Calculated properties

Crystal	System	Method	Remark	Calculated change in the band gap on doping (between the host-like band edges) [eV]
ZnO (space group P63mc) with 1.39% Al occupancy of the Zn sites (5.9×10²⁰ Al atoms per cm³)	neutral dopants in a periodic supercell, undoped r2SCAN lattice parameters, without SOC	DFT (r2SCAN)	the same calculation in HSE06 missed its lab check	0.000
β-Ga2O3 (C2/m) with Al on 4.17% of the Ga sites (1.6×10²¹ cm⁻³)	periodic array of neutral dopants, site beside 6 O, at the undoped r2SCAN lattice, site symmetry m, no spin-orbit coupling	LAK on r2SCAN geometries	the same calculation in HSE06 missed its lab check; another form is close in energy, and other methods may prefer it	0.022